Simulation summary

O diffusion along the (20-21)[1-210] symmetric tilt grain boundary in hcp Ru | DFT-r2SCAN (remark: this method missed its lab check) | activation energy including any defect formation (along [1-210]): 1.04 eV | activation energy including any defect formation (along [10-1-4]): 2.20 eV | activation energy in the easiest direction minus the bulk's: -0.09 eV | activation energy in the easiest direction minus the bulk's, plus the segregation energy: -1.28 eV